Simulation summary

gaseous SiH2BrI, name: bromoiodosilane by binary-encounter-Bethe (BEB) theory on Hartree-Fock orbitals with an ωB97M-V threshold (remark: not checked against measurements) -> total electron-impact ionization cross section at 10 eV 0.0526 Å², total electron-impact ionization cross section at 12 eV 0.990 Å², total electron-impact ionization cross section at 15 eV 3.12 Å², total electron-impact ionization cross section at 20 eV 6.54 Å², total electron-impact ionization cross section at 30 eV 10.5 Å², total electron-impact ionization cross section at 50 eV 12.9 Å²
D022 Pd₃Nb, no grain boundaries, completely diffuse surface scattering, orientation average by r2SCAN + spin-orbit coupling + a Boltzmann size-effect model (remark: not checked against measurements; its bulk resistivity comes from a calculation that missed its lab check) -> ρ_film (5 nm, 295 K) 28.7 μΩ cm, ρ_film (10 nm, 295 K) 21.6 μΩ cm, ρ_film (20 nm, 295 K) 17.7 μΩ cm, ρ_film (50 nm, 295 K) 15.4 μΩ cm
PO* + * → O* + P* on Mo(110), with * a surface site by rev-vdW-DF2 (remark: not checked against measurements) -> energy change of the surface reaction, each species adsorbed on its own -1.78 eV
wurtzite AlN with Dy on 4.17% of the cation sites, stress-free, one quasi-random Al46Dy2N48 cell by r2SCAN+rVV10 -> ε11^S (static, ⊥ c) 8.11, static dielectric constant parallel to c at constant strain, ε∥^S 9.60
the gas-phase reaction GeMe3(tBu) → GeHMe3 + Me2C=CH2 by CCSD(T)//PBE0-D3(BJ) (remark: not checked against measurements) -> ΔH_298K for the reaction 98.6 kJ mol⁻¹
single Cu atom on S-deficient freestanding monolayer 1H-WS₂, one S atom removed from the top surface, as-landed position, atom supplied from below by r2SCAN+rVV10 -> net atomic charge of Cu from Bader analysis 0.56 e, Hirshfeld spin moment of Cu 0.06 μB, net magnetic moment (spin) 1 μB, shortest Cu-S distance 2.22 Å, shortest Cu-W distance 2.69 Å
one Mn atom on free-standing graphene with a single C vacancy, at 6% biaxial tension by HSE06+rVV10 on r2SCAN+rVV10 geometries (remark: not checked against measurements; leaving the opening costs more) -> energy barrier for passing through the monolayer from the landing site 0.81 eV
2×1-reconstructed Si(001) with unrebonded SB steps, otherwise H-terminated, reaction Si2H6(g) → SiH3* + SiH3* (dissociative adsorption) at two neighbouring atoms of a step's edge (bare Si and bare Si), periodic surface cell, 4.73 nm² by transition-state theory on HSE06-D3(BJ)//r2SCAN+rVV10 (remark: r2SCAN+rVV10 missed its lab check on barriers; a spin crossing wasn't calculated; its electronic state is in doubt) -> log₁₀ of the rate of crossing the barrier from the gas, per free site, in s⁻¹, at p = 1 Torr and T = 400 °C 0.5, log₁₀ of the rate of crossing the barrier from the gas, per free site, in s⁻¹, at p = 1 Torr and T = 600 °C 0.8, log₁₀ of the rate of crossing the barrier from the gas, per free site, in s⁻¹, at p = 1 Torr and T = 800 °C 1.1, log₁₀ of the rate of crossing the barrier from the gas, per free site, in s⁻¹, at p = 1 Torr and T = 1000 °C 1.3, lg(k/s⁻¹), adsorbed state → TS, at 400 °C 6.7, lg(k/s⁻¹), adsorbed state → TS, at 600 °C 7.8